Computed values

* bare Ru(0001), reaction Hf(NMe2)4 → Hf(NMe2)3* + NMe2* (Hf(NMe2)4 = tetrakis(dimethylamido)hafnium) at a full inhibitor layer of phenol (bound by phenol → C6H5O* + ½ H2; 2.5 per nm²), 1.57 nm² cell: optB88-vdW//r2SCAN+rVV10 (remark: not checked against measurements; the inhibitors move aside, over an unknown barrier) reaction energy to the adsorbed products, relative to the separated reactants -1.21 eV
* α-cristobalite SiO2(101) with 4.9 Si-H per nm², reaction Mo(CO)6 → Mo(CO)5* + CO, 1.63 nm² cell: ωB97M-V//r2SCAN+rVV10 (remark: not checked against measurements) reaction energy to the adsorbed products, relative to the separated reactants 0.61 eV, overall energy change of reaction from isolated reactants to isolated products 0.74 eV, desorption energy E_des of the gas-phase product 0.13 eV
* amino-functionalized HfO₂(001) (monoclinic phase, μ-NH₂ coverage 3.8/nm², μ-OH coverage 3.8/nm²), reaction [C4H9S]* + HfCl4 → Cl* + [C4H9S]HfCl3 at a full inhibitor layer of butanethiol (bound by BuSH + NH2* → C4H9S* + NH3; 3.8 per nm²), 1.06 nm² of surface per supercell: rev-vdW-DF2//r2SCAN+rVV10 (remark: not checked against measurements; in the adsorbed product the ligand only bridges to the surface; the slab has a lower form) reaction energy to the adsorbed products, relative to the separated reactants 0.45 eV
* clean TiN(100), reaction [C6H5N]H* + WOCl4 → [C6H5N]WOCl3* + HCl at a full inhibitor layer of aniline (bound by aniline → C6H6N* + ½ H2; 4.5 per nm²), less one molecule per cell,, 1.78 nm² of surface per supercell: r2SCAN+rVV10 (remark: not checked against measurements) overall energy change of reaction from isolated reactants to isolated products -2.58 eV
* native oxide of molybdenum, modeled as amorphous MoO₃ with 4.1 OH per nm², reaction [C2H5O]* + MoO2Cl2 → Cl* + [C2H5O]MoO2Cl at a full inhibitor layer of ethanol (bound by EtOH + OH* → C2H5O* + H2O; 3.4 per nm²), less one molecule per cell,, 1.46 nm² of surface per supercell: ωB97M-V//r2SCAN+rVV10 (remark: not checked against measurements; one patch of a glass that a learned potential made) overall energy change of reaction from isolated reactants to isolated products 0.23 eV
* Si0.5Ge0.5(100)-(2×1), with one H on each dimer atom, reaction Ge-H* + MoCl5 → Ge-Cl* + MoHCl4, 1.22 nm² cell: rev-vdW-DF2//r2SCAN+rVV10 (remark: not checked against measurements; one random arrangement of the alloy) reaction energy to the adsorbed products, relative to the separated reactants -0.58 eV, overall energy change of reaction from isolated reactants to isolated products -0.02 eV, desorption energy E_des of the gas-phase product 0.56 eV
* bare Cu(111), reaction HfCl4 → HfCl3* + Cl* at a full inhibitor layer of diethyl disulfide (bound by Et2S2 → 2 C2H5S*; 2.7 per nm²), 1.48 nm² cell: optB88-vdW//r2SCAN+rVV10 (remark: not checked against measurements; the inhibitors move aside, over an unknown barrier) reaction energy to the adsorbed products, relative to the separated reactants -0.34 eV
* amorphous WO3 with 4.1 OH per nm² (a model of tungsten's native oxide), reaction O-H* + Ru(EtCp)2 → O-Ru(EtCp)* + EtCpH (Ru(EtCp)2 = bis(ethylcyclopentadienyl)ruthenium) at a full inhibitor layer of 3-hexyne (bound by hexyne + H* → C6H11*; 2.7 per nm²), less one molecule per cell,, 1.46 nm² cell: rev-vdW-DF2//r2SCAN+rVV10 (remark: not checked against measurements; one patch of a glass that a learned potential made) reaction energy to the adsorbed products, relative to the separated reactants 1.15 eV
* W(110) (clean surface), reaction [C2H6N]* + Hf(MeCp)2Me2 → Me* + [C2H6N]Hf(MeCp)2Me (Hf(MeCp)2Me2 = dimethylbis(methylcyclopentadienyl)hafnium) at a full inhibitor layer of bis(dimethylamino)dimethylsilane (bound by SiMe2(NMe2)2 → SiC4H12N* + C2H6N*; 1.3 per nm²), 1.48 nm² of surface per supercell: r2SCAN+rVV10 (remark: not checked against measurements) reaction energy to the adsorbed products, relative to the separated reactants -0.24 eV
* Mo(110), with half a layer of O in threefold hollows (2×1), reaction [C6H6N]* + HfCl4 → Cl* + [C6H6N]HfCl3* at a full inhibitor layer of aniline (bound by aniline → C6H6N* + ½ H2; 3.9 per nm²), less one molecule per cell,, 1.82 nm² cell: optB88-vdW//r2SCAN+rVV10 (remark: not checked against measurements) reaction energy to the adsorbed products, relative to the separated reactants -0.39 eV, overall energy change of reaction from isolated reactants to isolated products 1.90 eV
* amorphous Al₂O₃ film surface with an areal OH density of 7.2/nm², reaction O-H* + GaCl3 → O-GaCl2* + HCl at a full inhibitor layer of aniline (bound by aniline + OH* → C6H6N* + H2O; 4.5 per nm²), 1.11 nm² of surface per supercell: r2SCAN+rVV10 (remark: not checked against measurements; one patch of a glass that a learned potential made; the slab has a lower form) reaction energy to the adsorbed products, relative to the separated reactants -0.02 eV, overall energy change of reaction from isolated reactants to isolated products -0.44 eV
* wurtzite CoO(0001) with 5.7 bridging OH per nm² (a model of cobalt's native oxide), reaction [C2H5O]* + Hf(NMe2)4 → NMe2* + [C2H5O]Hf(NMe2)3 (Hf(NMe2)4 = tetrakis(dimethylamido)hafnium) at a full inhibitor layer of ethanol (bound by EtOH + OH* → C2H5O* + H2O; 5.7 per nm²), less one molecule per cell,, 1.40 nm² cell: r2SCAN+rVV10 (remark: not checked against measurements; other bonds change too) overall energy change of reaction from isolated reactants to isolated products 0.15 eV
* OH- and NH-terminated β-Si₃N₄(0001) (6.0 OH/nm², 6.0 NH/nm²), reaction O-[C4H12NSi]* + MoCl5 → O-MoCl4* + [C4H12NSi]Cl at a full inhibitor layer of bis(dimethylamino)dimethylsilane (bound by SiMe2(NMe2)2 + H* → SiC4H12N* + C2H7N; 2.0 per nm²), 1.50 nm² of surface per supercell: HSE06-D3(BJ)//r2SCAN+rVV10 (remark: not checked against measurements; the slab has a lower form) reaction energy to the adsorbed products, relative to the separated reactants 0.12 eV